Calculated properties

Within harmonic transition-state theory on rev-vdW-DF2, the reaction RuO4* → RuO3* + O* on Ru(0001) precovered with 5.9 O per nm² (1.02 nm² cell) (remark: this method missed its lab check on clean surfaces' barriers; a bond is so stretched that an adsorbate may be little more than its pieces; an adsorbed state may be short-lived; a ligand has nearly left the adsorbed molecule; no saddle was found on the path; may be too fast, as any rise to the separated fragments isn't counted) is found to have a log10(k<sub>1</sub>/s⁻¹), forward step, T = 200 °C of 13.0, a log10(k<sub>1</sub>/s⁻¹), forward step, T = 300 °C of 13.0 and a log10(k<sub>1</sub>/s⁻¹), forward step, T = 400 °C of 13.1.
Ba on C's site in 3C-SiC (F-43m) (charge +4, no free-carrier scattering, 1e20 defects/cm³) was studied in PBEsol (partly with r2SCAN force constants) + T-matrix and Boltzmann transport (remark: the same calculation in r2SCAN missed its lab check on dopants that give free carriers; the defect's scattering is probably a little low; from a small supercell, whose images affect the defect strongly), where its mode-averaged phonon-defect scattering rate at 2 THz with only the interatomic force constants (IFCs) perturbed equals 0.62 ns⁻¹, its mode-averaged phonon-defect scattering rate at 3 THz with only the interatomic force constants (IFCs) perturbed equals 5.5 ns⁻¹, its mode-averaged phonon-defect scattering rate at 4 THz with only the interatomic force constants (IFCs) perturbed equals 190 ns⁻¹, its mode-averaged phonon-defect scattering rate at 6 THz with only the interatomic force constants (IFCs) perturbed equals 69 ns⁻¹, its mode-averaged phonon-defect scattering rate at 8 THz with only the interatomic force constants (IFCs) perturbed equals 190 ns⁻¹ and its mode-averaged phonon-defect scattering rate at 12 THz with only the interatomic force constants (IFCs) perturbed equals 200 ns⁻¹.
Within transition-state theory on r2SCAN+rVV10, tris(dimethylamino)silane adsorbed on a full inhibitor layer of aniline (bound by aniline → C6H6N* + ½ H2; 2.0 per nm²), less one molecule per cell, on W(110) (clean surface) (1.48 nm² cell) (remark: not checked against measurements; with estimated vibrations) is found to have an activation energy for molecular desorption from the Arrhenius equation at 250 °C of 1.73 eV, a log10 of the attempt frequency for molecular desorption in s⁻¹ at 250 °C of 21.1, a log10 of the molecular desorption rate constant in s⁻¹ at 150 °C of 0.5, a log10 of the molecular desorption rate constant in s⁻¹ at 250 °C of 4.5 and a log10 of the molecular desorption rate constant in s⁻¹ at 350 °C of 7.1.
Within PBE0-D3(BJ)/SMD//B3LYP-D4 with 12 explicit outer waters, the aqueous half-reaction [Cu(C3H6NO3)(H2O)4]⁺ + e⁻ ⇌ [Cu(C3H6NO3)(H2O)2] + 2 H2O (ligand, in any protonation state: L-serinate) (remark: the method's mean absolute error on like measurements is 0.19 V) is found to have a standard reduction potential vs. SHE of 0.06 V.